{"formula": "baddeleyite-type HfO2", "case": "La-Al pair (La_Hf–Al_Hf), charge -1, spin 1/2, about C1 symmetry, nucleus: Hf with 7 O at 2.06 to 2.21 Å, 3.06 Å from the atom with the most spin", "xc": "DD-PBE0 on HSE06 geometries", "remark": "this charge is never the stable one; the isotropic part lacks core polarization", "Hf-177 isotropic HFCC [MHz]": -9.34, "dipolar ¹⁷⁷Hf hyperfine coupling constant T (A∥ = a_iso + 2T) [MHz]": -0.43}